ZnK₂Ge₂O₆ [C222₁] / DFT (r2SCAN) / K RMS displacement per axis at 298 K 0.154 Å / Zn RMS displacement per axis at 298 K 0.098 Å / Ge RMS displacement per axis at 298 K 0.092 Å / O RMS displacement per axis at 298 K 0.125 Å
CrTeS [P3m1] / r2SCAN+rVV10 / Cr RMS displacement per axis at 298 K 0.094 Å / Te RMS displacement per axis at 298 K 0.101 Å / S RMS displacement per axis at 298 K 0.096 Å
AlBa₂SbSe₅ [Cmc2₁] / r2SCAN+rVV10 / Ba RMS displacement per axis at 298 K 0.113 Å / Al RMS displacement per axis at 298 K 0.105 Å / Sb RMS displacement per axis at 298 K 0.130 Å / Se RMS displacement per axis at 298 K 0.114 Å
RuOF₃ [P2₁2₁2₁] / DFT (r2SCAN) / Ru RMS displacement per axis at 298 K 0.070 Å / O RMS displacement per axis at 298 K 0.094 Å / F RMS displacement per axis at 298 K 0.109 Å
GaPO₃S [P1] / DFT (r2SCAN) / Ga RMS displacement per axis at 298 K 0.100 Å / P RMS displacement per axis at 298 K 0.094 Å / O RMS displacement per axis at 298 K 0.117 Å / S RMS displacement per axis at 298 K 0.139 Å
ScAgSe₂ [P2₁2₁2₁] / DFT (r2SCAN) / Ag RMS displacement per axis at 298 K 0.183 Å / Sc RMS displacement per axis at 298 K 0.104 Å / Se RMS displacement per axis at 298 K 0.102 Å
hexagonal rubidium hexafluoromanganate(IV) / r2SCAN+U / Rb RMS displacement per axis at 298 K 0.140 Å / Mn RMS displacement per axis at 298 K 0.115 Å / F RMS displacement per axis at 298 K 0.150 Å
In₃AsP₂ [Cc] / r2SCAN+rVV10 / In RMS displacement per axis at 298 K 0.104 Å / As RMS displacement per axis at 298 K 0.098 Å / P RMS displacement per axis at 298 K 0.096 Å
Ag2In2Se3S [C2] / r2SCAN+rVV10 / Ag RMS displacement per axis at 298 K 0.204 Å / In RMS displacement per axis at 298 K 0.134 Å / Se RMS displacement per axis at 298 K 0.139 Å / S RMS displacement per axis at 298 K 0.144 Å
InMnCuSe₃ [Cm] / r2SCAN+rVV10 / Cu RMS displacement per axis at 298 K 0.146 Å / Mn RMS displacement per axis at 298 K 0.128 Å / In RMS displacement per axis at 298 K 0.120 Å / Se RMS displacement per axis at 298 K 0.116 Å
Ba₂OS [Pmn2₁] / r2SCAN+rVV10 / Ba RMS displacement per axis at 298 K 0.107 Å / O RMS displacement per axis at 298 K 0.126 Å / S RMS displacement per axis at 298 K 0.106 Å
CaNb3O8 [Cm] / DFT (r2SCAN) / Ca RMS displacement per axis at 298 K 0.080 Å / Nb RMS displacement per axis at 298 K 0.070 Å / O RMS displacement per axis at 298 K 0.101 Å
Mg₄Se₃S [R3m] / r2SCAN+rVV10 / Mg RMS displacement per axis at 298 K 0.122 Å / Se RMS displacement per axis at 298 K 0.116 Å / S RMS displacement per axis at 298 K 0.110 Å
TaTi₃C₄ [Cmmm] / DFT (r2SCAN) / Ti RMS displacement per axis at 298 K 0.052 Å / Ta RMS displacement per axis at 298 K 0.047 Å / C RMS displacement per axis at 298 K 0.056 Å
Ca(VO)2(PO4)2 [Fdd2] / r2SCAN+U / Ca RMS displacement per axis at 298 K 0.097 Å / V RMS displacement per axis at 298 K 0.063 Å / P RMS displacement per axis at 298 K 0.060 Å / O RMS displacement per axis at 298 K 0.083 Å
LaCuFeO₆ [P1] / r2SCAN+U / La RMS displacement per axis at 298 K 0.091 Å / Cu RMS displacement per axis at 298 K 0.093 Å / Fe RMS displacement per axis at 298 K 0.085 Å / O RMS displacement per axis at 298 K 0.120 Å
BaTiTeO6 [P312] / DFT (r2SCAN) / Ba RMS displacement per axis at 298 K 0.098 Å / Ti RMS displacement per axis at 298 K 0.082 Å / Te RMS displacement per axis at 298 K 0.070 Å / O RMS displacement per axis at 298 K 0.095 Å
Ag₂TeS₃ [Cc] / DFT (r2SCAN) / Ag RMS displacement per axis at 298 K 0.195 Å / Te RMS displacement per axis at 298 K 0.126 Å / S RMS displacement per axis at 298 K 0.140 Å
Cu2ZnHfS4 [I-42m] / DFT (r2SCAN) / Cu RMS displacement per axis at 298 K 0.140 Å / Zn RMS displacement per axis at 298 K 0.120 Å / Hf RMS displacement per axis at 298 K 0.099 Å / S RMS displacement per axis at 298 K 0.108 Å
clinopyroxene InNaGe₂O₆ / DFT (r2SCAN) / Na RMS displacement per axis at 298 K 0.132 Å / In RMS displacement per axis at 298 K 0.072 Å / Ge RMS displacement per axis at 298 K 0.072 Å / O RMS displacement per axis at 298 K 0.095 Å
BaGa2SiSe6 [P1] / r2SCAN+rVV10 / Ba RMS displacement per axis at 298 K 0.149 Å / Ga RMS displacement per axis at 298 K 0.106 Å / Si RMS displacement per axis at 298 K 0.099 Å / Se RMS displacement per axis at 298 K 0.111 Å
CuAgF₆ [P312] / DFT (r2SCAN) / Ag RMS displacement per axis at 298 K 0.073 Å / Cu RMS displacement per axis at 298 K 0.074 Å / F RMS displacement per axis at 298 K 0.105 Å
CuGe₂P₃ [Imm2] / DFT (r2SCAN) / Cu RMS displacement per axis at 298 K 0.091 Å / Ge RMS displacement per axis at 298 K 0.079 Å / P RMS displacement per axis at 298 K 0.080 Å
ZrSrGe₂O₇ [C2] / DFT (r2SCAN) / Sr RMS displacement per axis at 298 K 0.101 Å / Zr RMS displacement per axis at 298 K 0.065 Å / Ge RMS displacement per axis at 298 K 0.067 Å / O RMS displacement per axis at 298 K 0.095 Å
NH₄BAsO₄F [Cc] / r2SCAN+rVV10 / N RMS displacement per axis at 298 K 0.120 Å / H RMS displacement per axis at 298 K 0.186 Å / B RMS displacement per axis at 298 K 0.090 Å / As RMS displacement per axis at 298 K 0.082 Å / O RMS displacement per axis at 298 K 0.104 Å / F RMS displacement per axis at 298 K 0.124 Å
IrNi₂CuO₆ [R3] / r2SCAN+U / Cu RMS displacement per axis at 298 K 0.067 Å / Ni RMS displacement per axis at 298 K 0.063 Å / Ir RMS displacement per axis at 298 K 0.052 Å / O RMS displacement per axis at 298 K 0.072 Å
α-silver metavanadate [C2/c] / DFT (r2SCAN) / Ag RMS displacement per axis at 298 K 0.167 Å / V RMS displacement per axis at 298 K 0.132 Å / O RMS displacement per axis at 298 K 0.163 Å
LiKN₂H₄S₂O₆ [P2₁] / DFT (r2SCAN) / K RMS displacement per axis at 298 K 0.150 Å / Li RMS displacement per axis at 298 K 0.136 Å / N RMS displacement per axis at 298 K 0.146 Å / H RMS displacement per axis at 298 K 0.202 Å / S RMS displacement per axis at 298 K 0.120 Å / O RMS displacement per axis at 298 K 0.157 Å
CdHg₂Te₂Se [Cmc2₁] / r2SCAN+rVV10 / Hg RMS displacement per axis at 298 K 0.207 Å / Cd RMS displacement per axis at 298 K 0.166 Å / Te RMS displacement per axis at 298 K 0.155 Å / Se RMS displacement per axis at 298 K 0.143 Å
Zn2P2S7 [C2] / DFT (r2SCAN) / Zn RMS displacement per axis at 298 K 0.118 Å / P RMS displacement per axis at 298 K 0.094 Å / S RMS displacement per axis at 298 K 0.112 Å
SnCdAg₂Te₂Se₂ [Fmm2] / r2SCAN+rVV10 / Ag RMS displacement per axis at 298 K 0.219 Å / Cd RMS displacement per axis at 298 K 0.168 Å / Sn RMS displacement per axis at 298 K 0.127 Å / Te RMS displacement per axis at 298 K 0.160 Å / Se RMS displacement per axis at 298 K 0.150 Å
CdZnS2 [Cm] / DFT (r2SCAN) / Cd RMS displacement per axis at 298 K 0.124 Å / Zn RMS displacement per axis at 298 K 0.113 Å / S RMS displacement per axis at 298 K 0.105 Å